Simulation summary

Task: estimate the DD-PBE0 on HSE06 geometries result for Cl on O's site next to Sc on Zr's site in monoclinic ZrO2 [P21/c] (charge -1, spin 1/2, on the O site with 3 Zr at a mean 2.09 Å, about C1 symmetry, nucleus: Sc with 6 O at 2.03 to 2.61 Å and 1 Cl at 2.40 Å, part of the defect, 4.63 Å from the atom with the most spin) (remark: not checked against measurements).
Answer: scandium-45 quadrupole coupling constant (QCC) -16.7 MHz

Task: estimate the r²SCAN result for a defect pair of a Ga atom occupying a Si lattice site and a Li interstitial in quartz (SiO2) [P3221, trigonal] (charge 0, atom: Li with 4 O at 1.91 to 2.00 Å and 1 Si at 2.61 Å, part of the defect).
Answer: net Bader charge on Li in the ground state 0.86 e

Q: What does HSE06 on r2SCAN geometries give for an O atom (bonded to 1 In and 2 Ga; to 2 In and 2 Ga without the defect; 2.77 Å from the defect) at interstitial H (charge -1; as a hydroxyl; nearest metals Ga at 2.3 Å, Ga at 2.3 Å, Ga at 2.7 Å, In at 2.8 Å and In at 2.9 Å) in a-InGaZnO (In:Ga:Zn = 2:3:1) (remark: such values missed their lab check; a learned potential made the glass; metals trap two of the electrons, and in HSE06 such forms are almost never as stable as charge +1)?
A: The ¹⁷O quadrupole coupling C_Q (eQV_zz/h) is 4.67 MHz.

Q: What does PBEsol on HSE06 geometries give for interstitial H next to interstitial H in theta-Al2O3 [C2/m] (charge -1, spin 1/2, about C1 symmetry, nucleus: H with 2 Al at 1.62 to 1.63 Å, part of the defect, 2.18 Å from the atom with the most spin) (remark: this charge is never the stable one)?
A: The isotropic ¹H HFCC a_iso is 0.23 MHz, the axial component b of the ¹H hyperfine tensor (with A∥ = a + 2b) is 3.79 MHz and the Voronoi atomic spin population ρ is 0.000 electrons.

Task: estimate the HSE result for a Pt atom occupying an Y lattice site in YAl3N4 [Cm, monoclinic] (ordered phase of the alloy) (remark: a charge may not be stable).
Answer: lowest stable defect charge state -3 e

Q: What does HSE give for a defect pair of a Si atom occupying a La lattice site and the O vacancy in hexagonal La2O3 (charge 0, spin 1/2, on the O site with 4 La at a mean 2.39 Å, about Cs symmetry, nucleus: O with 4 La at 2.33 to 2.43 Å, 2.43 Å from the atom with the most spin, mean of 2 alike) (remark: this charge is never the stable one)?
A: The oxygen-17 hyperfine interaction tensor eigenvalue closest to zero is 0.91 MHz, the principal component of A(¹⁷O) with the second-largest magnitude is 1.26 MHz, the oxygen-17 hyperfine interaction tensor eigenvalue farthest from zero is -9.85 MHz and the core correction A_1c to the ¹⁷O Fermi-contact hyperfine coupling is 2.43 MHz.

Task: estimate the HSE result for an N vacancy near the interface of Si3N4 on GaN(1-100) (1.3 Å into the amorphous Si3N4 from interface 2, at a site bonded to 3 Si) (remark: one site in one model; this method missed its lab check).
Answer: isotropic hyperfine coupling constant A_iso of the 29Si nucleus with the most spin density, charge state 0 -276.7 MHz

Task: estimate the HISS result for interstitial-type H defect near the boundary of non-crystalline La2O3 on non-crystalline SiO2 (within amorphous La2O3, 4.0 Å off interface 1, attached to 1 O in charge state q = +2, to 2 La in charge state q = -1, electron chemical potential at the VBM of a-La2O3, H2 molecules as reference) (remark: one site in one model; its depth differs with its charge; not checked against measurements).
Answer: E_f (q = -1) 3.56 eV